Mn$_6$Ga$_{29}$ (P$\bar{1}$) by DFT (r2SCAN) → volume dependence of the magnetic moment, ∂ln m/∂ln V 4.49, bulk modulus of elasticity 76.8 GPa
Fe$_3$Ni$_2$Pd (Cmmm) by DFT (r2SCAN) → volume dependence of the magnetic moment, ∂ln m/∂ln V 0.45, bulk modulus of elasticity 188 GPa
Sc$_3$Fe$_4$Si$_4$ (Immm) by DFT (r2SCAN) → volume dependence of the magnetic moment, ∂ln m/∂ln V 1.22, bulk modulus of elasticity 121 GPa
Zr$_6$CoAl$_2$ (P$\bar{6}$2m) by DFT (r2SCAN) → volume dependence of the magnetic moment, ∂ln m/∂ln V 4.93, bulk modulus of elasticity 109 GPa
WMnRhIr (Pmmm) by DFT (r2SCAN) → volume dependence of the magnetic moment, ∂ln m/∂ln V 2.13, bulk modulus of elasticity 235 GPa
Y$_4$CS (P2/m) by DFT (r2SCAN) → volume dependence of the magnetic moment, ∂ln m/∂ln V 1.42
YAg3Ni4O12 (Im-3) by r²SCAN+U → volume dependence of the magnetic moment, ∂ln m/∂ln V 1.48, bulk modulus of elasticity 195 GPa
quaternary Heusler VFeCoAl (F$\bar{4}$3m) by DFT (r2SCAN) → volume dependence of the magnetic moment, ∂ln m/∂ln V 2.59, bulk modulus of elasticity 180 GPa
VAu$_3$ (P4/nmm) by DFT (r2SCAN) → volume dependence of the magnetic moment, ∂ln m/∂ln V 1.62, bulk modulus of elasticity 131 GPa
Ba$_8$ZnSn$_2$ (C2/m) by DFT (r2SCAN) → volume dependence of the magnetic moment, ∂ln m/∂ln V 0.56, bulk modulus of elasticity 14.7 GPa
Zr$_2$Au$_3$ (P4/nmm) by DFT (r2SCAN) → volume dependence of the magnetic moment, ∂ln m/∂ln V 1.82, bulk modulus of elasticity 150 GPa
Fe$_2$Zn (Cmcm) by DFT (r2SCAN) → volume dependence of the magnetic moment, ∂ln m/∂ln V 0.72, bulk modulus of elasticity 146 GPa
VFe2 (I4/mmm) by DFT (r2SCAN) → volume dependence of the magnetic moment, ∂ln m/∂ln V 1.23, bulk modulus of elasticity 157 GPa
BaSrCa4 (F-43m) by DFT (r2SCAN) → volume dependence of the magnetic moment, ∂ln m/∂ln V -0.02, bulk modulus of elasticity 14.8 GPa
MnZnSn$_4$ (I4/mcm) by DFT (r2SCAN) → volume dependence of the magnetic moment, ∂ln m/∂ln V 0.89, bulk modulus of elasticity 52.7 GPa
MnRhPt$_2$ (P4/mmm) by DFT (r2SCAN) → volume dependence of the magnetic moment, ∂ln m/∂ln V 0.60, bulk modulus of elasticity 223 GPa